formula, symmetry, theory, static dielectric constant, measured
Na2S, "R3m, #160", r2SCAN+rVV10, 8, Na2S (Fm-3m): static permittivity 5
KLiPdAs2, "Cmcm, #63", r2SCAN+rVV10, 22, -
CsScTe2, "P63/mmc, #194", r2SCAN+rVV10, 14, -
AgInS2, "R-3m, #166", DFT-r2SCAN, 25, -